Computed values

Compound; Space group; System; Functional; Remark; Result
ordered Sr₀.₅Ca₀.₅CdO₂; I4/mmm; constrained to the SrCaCu₂O₄ lattice; DFT-HSE06; -; theoretical E_gap 0.00 eV
ordered Hf₀.₅Ti₀.₅Br₃; P3̄1m; +4.5% biaxial (112̄0) strain at constant perpendicular cell length; rev-vdW-DF2; doubtful: the k-mesh, or the interpolation on it, may be too coarse; highest spin moment of any atom 0.557 Bohr magnetons
carbon diselenide; P6₃/mmc; at 4 gigapascals; DFT (LDA); -; average DOS within approximately ±0.4 eV of the Fermi level 0.545 states/eV per atom
Pt2PdFe3; P3m1; -; rMS-RPBEl; doubtful: it includes the strain energy of another functional's geometry; heat of formation -0.10 eV atom⁻¹